{"compound": "hydroxylated monoclinic HfO2(-111), with 2.3 terminal OH, 2.3 bridging OH and 2.3 H2O per nm²", "system": "N atom (in C4H13N2Si; bonded to 2 C and Si) of the adsorbed product of the step O-H* + SiH(NMe2)3 → O-SiH(NMe2)2* + HNMe2, coverage 0.76 per nm²", "method": "PBEsol ΔSCF on r2SCAN+rVV10 geometries", "remark": "not checked against measurements; the product may have lower forms", "EB(N 1s) − EB(N 1s, N bonded to 2 C and Si in gas-phase SiH(NMe2)3) [eV]": -0.28}
{"compound": "S substituting for Cu at the Σ9 (221)[1-10] symmetric tilt grain boundary in fcc Cu", "system": "1 S/(0.39 nm² GB), tension ⊥ GB, T = 0 K, fixed lateral cell, 80-site bicrystal, min. width 5.1 Å, GB–GB distance 12 Å, ε vs. clean bicrystal length, tension > 0", "method": "GGA-PBEsol", "σnn(ε = 12%) [GPa]": 11.1, "σnn(ε = 15%) [GPa]": 10.3, "σnn(ε = 18%) [GPa]": 11.4}
{"compound": "Sn(NMe2)4 adsorbed on a free monolayer of WSe2", "system": "coverage 0.66 per nm², intact", "method": "rev-vdW-DF2//r2SCAN+rVV10", "remark": "not checked against measurements", "binding energy to the surface (negative if bound) [eV]": -0.65}
{"compound": "As dangling bond with one As, one Ga and one In back-bond near the Al2O3/As-terminated In0.5Ga0.5As(001) interface", "system": "1.4 Å into the In0.5Ga0.5As from interface 2, the lower As-terminated (001) face of In0.5Ga0.5As against Al2O3, total charge 0, reaction: As-H + H2O → As-OH + H2", "method": "HSE", "remark": "one path at one site in one model; an end point may not be fully relaxed; may include a change elsewhere in the stack; the climb out of an intermediate well exceeds this barrier; more than one step, with one saddle converged; not checked against measurements", "activation energy of the reverse reaction [eV]": 0.56}
{"compound": "Ru(CO)5* → Ru(CO)4* + CO* on NH/Ru(0001) (NH precoverage = 7.5 nm⁻²)", "system": "slab cell with a surface area of 1.59 nm²", "method": "harmonic transition-state theory on RPBE//rev-vdW-DF2", "remark": "the layer has a lower arrangement that the search missed; any barrier to entering the layer is left out; may be too fast, as any rise to the separated fragments isn't counted", "log10 of the reactive sticking probability at 300 °C, assuming no blocking by the layer": 0.0}
{"compound": "P-4m2 phase of Si3Ge with indium substituted for 3.12% of its germanium atoms (3.8×10²⁰ dopants per cm³)", "system": "periodically doped ordered alloy, neutral impurities, r2SCAN cell parameters from before doping, excluding SOC", "method": "HSE06 on r2SCAN geometries", "remark": "not checked against measurements", "Fermi level depth below the valence band maximum (undoped host, rigid-band approximation, same hole concentration) [eV]": 0.180, "g(EF) of the undoped host in the rigid-band model at equal hole concentration [per eV per cm³]": 3.4e+21}
{"compound": "gas-phase ligand exchange Ru(CH2CHCH2)2(cod) + Al(CH3)3 ⟶ Ru(CH2CHCH2)(CH3)(cod) + Al(CH2CHCH2)(CH3)2", "system": "cod: 1,5-cyclooctadiene", "method": "r2SCAN-D4//ωB97X-D3(BJ)", "remark": "not checked against measurements", "ΔH_rxn at 298 K [kJ mol⁻¹]": 116.7}
{"compound": "monoclinic ZrO2", "space_group": "P2_1/c", "system": "Y atom occupying a Zr lattice site (Y(Zr)), charge 0, spin 1/2, about C1 symmetry, nucleus: O with 2 Zr at 2.00 to 2.12 Å and 1 Y at 2.17 Å, 2.89 Å from the atom with the most spin", "method": "HSE", "remark": "a lower, rearranged state exists", "smallest-magnitude principal value of the ¹⁷O hyperfine tensor [MHz]": -0.33, "¹⁷O A-tensor eigenvalue of intermediate magnitude [MHz]": -0.63, "oxygen-17 hyperfine interaction tensor eigenvalue farthest from zero [MHz]": -16.3, "core-polarization contribution to the ¹⁷O isotropic hyperfine coupling constant [MHz]": 4.33}
{"compound": "melt-quenched amorphous InGaZnO4 (quench rate 3 K/ps)", "system": "O atom (bonded to 3 In and 1 Zn; 2.83 Å from the defect) at an O vacancy (charge +2; the missing O was bonded to 2 In, 1 Ga and 1 Zn; nearest metals Zn at 2.3 Å, Ga at 2.3 Å, In at 2.4 Å, In at 2.4 Å and Zn at 3.7 Å)", "method": "r²SCAN", "remark": "not checked against measurements; a learned potential made the glass; without the cell's charged background, about 0.2 eV higher per unit of positive charge; with the core hole its sign may differ", "initial-state O 1s binding energy relative to the average for oxygen in the defect-free film [eV]": -0.14, "initial-state oxygen 1s core-electron binding energy minus that of the same atom without the defect [eV]": 0.28}
{"compound": "amorphous SiO2 surface with 4.1 OH groups per square nanometer", "system": "reaction O-H* + SiH3Cl → O-SiH3* + HCl (first ligand exchange), A_cell = 1.45 nm²", "method": "rev-vdW-DF2//r2SCAN+rVV10", "remark": "not checked against measurements; one patch of a glass that a learned potential made", "reactant adsorption energy (negative if bound) [eV]": -0.55, "final-state energy with the by-product desorbed, referenced to the isolated reactants [eV]": -0.07, "energy of the separated products relative to the separated reactants for the best site identified [eV]": -0.21, "energy of reaction with all products still adsorbed, relative to the isolated reactants [eV]": -0.48, "energy required to desorb the gaseous product [eV]": 0.41}
{"compound": "reaction of PtF6 gas with 3 SiH(CH3)3 gas to form solid platinum, 3 SiF(CH3)3(g) and 3 HF(g)", "method": "rev-vdW-DF2", "remark": "this method missed its lab check, putting depositions too far uphill", "ΔEel for the reaction [eV]": -12.74, "ΔG_rxn (200 °C, each gas at 1 bar) [eV]": -13.86, "ΔG_rxn (300 °C, each gas at 1 bar) [eV]": -14.12, "ΔG_rxn (400 °C, each gas at 1 bar) [eV]": -14.39}
{"compound": "clean InP(001)-(2×4), heterodimer-terminated", "system": "reaction Bi(CH3)3(g) → Bi(CH3)2* + CH3* (dissociative adsorption; Bi(CH3)2 goes to the In atom and CH3 to the P atom) at the two atoms of one dimer (bare In and bare P), A_cell = 2.77 nm²", "method": "r2SCAN+rVV10", "remark": "charges from the smooth valence density", "Bader charge on the reacting In atom in the transition state [e]": 0.30, "Bader charge on the reacting P atom in the transition state [e]": -0.73, "Bader charge on the reacting Bi atom in the transition state [e]": 0.67, "Bader charge on the reacting C atom in the transition state [e]": -0.15}
{"compound": "step in which adsorbed CF3C(O)2CHC(CF3)O and adsorbed O react to give adsorbed CF3C(O)2CC(CF3)O and adsorbed OH on Ir(100)", "method": "harmonic transition-state theory on r2SCAN+rVV10//rev-vdW-DF2", "remark": "the same calculation in rev-vdW-DF2 missed its lab check on barriers", "common logarithm of the rate constant of the forward reaction in s⁻¹ per site, at 200 °C and unit coverages": 1.2, "common logarithm of the rate constant of the forward reaction in s⁻¹ per site, at 300 °C and unit coverages": 3.3, "common logarithm of the rate constant of the forward reaction in s⁻¹ per site, at 400 °C and unit coverages": 4.8, "log₁₀(k_−1/s⁻¹), reverse step, per site with θ = 1 for each reacting adsorbate, T = 300 °C": 0.1}
{"compound": "a-As2Se3", "system": "reaction As-Se + NH3 → As-NH2 + H-Se of one molecule with one As-Se bond, one representative site, d(As–Se) = 2.41 Å, ∠As–Se–As = 94°, attacked As bound to 3 Se, leaving Se to 2 As", "method": "r2SCAN+rVV10", "remark": "barely checked against measurements; a learned potential made the glass; probably about 0.2 eV too low, to judge by coupled cluster on molecules; a higher saddle may lie on the way", "barrier height ΔE‡ relative to the infinitely separated molecule and glass [eV]": 1.42}
{"compound": "antipolar Pbca phase of Hf0.5Zr0.5O2 with Sc and P substituted on 9.38% and 9.38% of the cation sites, respectively", "system": "cell and ions relaxed to zero stress, single Hf13Zr13Sc3P3O64 SQS cell", "method": "r2SCAN+rVV10", "cell volume divided by the number of cation sites [Å3]": 33.09}
{"compound": "gas-phase dissociation InCl2(hfac)⁺ → InCl2⁺ + hfac", "system": "hfac: hexafluoroacetylacetonato", "method": "ωB97M-V//ωB97X-D3(BJ)", "remark": "not checked against measurements", "fragmentation energy at 0 K [eV]": 2.06}
{"compound": "adlayer of CuCp on Al/Cu-terminated θ-CuAl2(101)", "system": "slab cell with a surface area of 1.41 nm²", "method": "RPBE//rev-vdW-DF2", "remark": "not checked against measurements; at best metastable in rev-vdW-DF2", "mean energy of formation per adsorbate from Cu(s), CH4(g) and H2(g) at 2.8 per nm² [eV]": 6.69}
{"compound": "amorphous InGaZnO4 capped with amorphous HfO2", "system": "O atom (bonded to 3 Ga at 1.87 to 1.92 Å; 3.0 Å from the defect's centre; 4.6 Å into the amorphous InGaZnO4 from the other interface) at an O vacancy (charge +2; 6.5 Å into the amorphous InGaZnO4 from the interface) in a stack", "method": "HSE06 ΔSCF", "remark": "atoms' shifts narrowly missed their lab check; one small model of the interface", "EB − ⟨EB⟩ for O 1s (average taken inside the amorphous InGaZnO4 without the defect) [eV]": 1.38}
{"compound": "one Al adatom on Al(111) with substitutional Mn at x = 0.25 in the first atomic layer", "method": "transition-state theory on PBEsol", "remark": "not checked against measurements; the adatom is metastable, as it's lower once it enters or rearranges the surface; the adatom is partly embedded, or the surface buckles under it; the added element's arrangement is assumed; the prefactor is assumed, and may be tenfold off", "surface exchange rate per path for the adatom at 25 °C [s⁻¹]": 2.5e+11, "surface exchange rate per path for the adatom at 100 °C [s⁻¹]": 5.3e+11}
{"compound": "amorphous Ga2O3", "system": "reaction Ga-O + HCl → Ga-Cl + H-O of one molecule with one Ga-O bond, at one 2.01 Å bond picked as typical, with the attacked Ga bonded to 6 O, and the leaving O to 3 Ga at angles of 107° and 131° to the bond, in the product", "method": "r2SCAN+rVV10", "remark": "a learned potential made the glass; other bonds change too; the molecule falls apart with no barrier", "atoms-in-molecules (AIM) charge on the Ga undergoing attack [e]": 1.94, "Bader effective charge of the departing O atom [e]": -1.28, "q_Bader(Cl of the molecule) [e]": -0.62, "atoms-in-molecules (AIM) net charge of the transferred hydrogen [e]": 0.61}
{"compound": "In-Ga-O in the amorphous phase (In:Ga at. ratio 1:2)", "system": "O atom (bonded to 1 In and 3 Ga at 1.90 to 2.59 Å), melt-quench model no. 3, without defects", "method": "r2SCAN with semicore states", "remark": "such values missed their lab check; a learned potential made the glass", "electric quadrupole coupling constant C_Q of the O-17 nucleus [MHz]": 3.91}
{"compound": "interstitial H in amorphous In-W oxide (In:W = 14:1)", "system": "charge -1, as a hydroxyl whose O is bonded to In at 2.18 Å, In at 2.21 Å, In at 2.27 Å, with the next O 1.64 Å from H", "method": "r²SCAN", "remark": "a learned potential made the glass; this method's wavenumbers just missed their lab check", "ω(O-H), harmonic stretch [1/cm]": 2916, "O-H bond length [angstrom]": 1.005, "Bader charge of the hydrogen atom [e]": 0.62}
{"compound": "In-Zn-O in the amorphous phase (In:Zn at. ratio 1:5)", "system": "O atom (bonded to 4 Zn; 3.08 Å from the defect) at an O vacancy (charge 0; the missing O was bonded to 1 In and 3 Zn; nearest metals Zn at 1.7 Å, In at 1.8 Å, Zn at 2.1 Å, Zn at 2.2 Å and Zn at 3.2 Å)", "method": "r²SCAN", "remark": "not checked against measurements; a learned potential made the glass; includes a lasting rearrangement of the glass; with the core hole its sign may differ", "initial-state O 1s binding energy relative to the average for oxygen in the defect-free film [eV]": 0.81, "initial-state oxygen 1s core-electron binding energy minus that of the same atom without the defect [eV]": 0.23}
{"compound": "β-Si3N4(0001) with 6.0 NH2 and 6.0 NH per nm²", "system": "band of the scissor of NH2 bonded to Hf (mixed with the scissor of NH2 bonded to Hf and Si; 3 modes per cell) at the reacting site before the step N-H* + N-Hf(NH2)3* → (N)2Hf(NH2)2* + NH3 (earlier: HfCl4 binds at N-H and loses Cl as HCl, then NH3 replaces the grafted group's Cl with NH2, releasing HCl (three times)), 1.5 nm² cell", "method": "GGA-PBEsol", "remark": "not checked against measurements", "IR intensity per cell with the field normal to the surface [km/mol]": 12}